DFT results

r2SCAN predicts that the polar Pca2₁ phase of HfO2 with 12.5 cat.% Gd and 12.5 cat.% Nb (stress-free, one quasi-random Hf24Gd4Nb4O64 cell, uniform polarization reversal through the tetragonal structure) (remark: the same calculation in r2SCAN+rVV10 missed its lab check; real films switch at far lower fields) has an intrinsic coercive field from the path's steepest slope (forward) of 8.0 MV/cm and an intrinsic coercive field from the path's steepest slope (backward) of 11.1 MV/cm.
PBEsol predicts that Lu-substituted wurtzite AlN (8.33% cation-site substitution) (stress-free, one quasi-random Al44Lu4N48 cell, uniform polarization reversal through the layered hexagonal structure) (remark: the same calculation in r2SCAN+rVV10 missed its lab check; real films switch at far lower fields) has an intrinsic coercive field from the path's steepest slope (forward) of 23.4 MV/cm and an intrinsic coercive field from the path's steepest slope (backward) of 23.4 MV/cm.